Computed values

formula & system & method & remark & mean effective coordination number of Al & mean bond length of Al [Å] & mean Bader charge of Al [e] & shortest distance from Al to Al [Å] & shortest distance from Al to O vacancy [Å] & mean change in the bond vectors far from the dopants [Å] \\
\hline
a free-standing (-111) film of 6 cation layers cut from monoclinic (P21/c) ZrO2 & 2×1 cell, bare, doped with 2 Al for Zr and 1 O vacancy per 89 Å² cell, dopants in the second cation layer & r²SCAN+rVV10 & not checked against measurements & 5.85 & 1.949 & 2.52 & 3.80 & 2.35 & 0.02 \\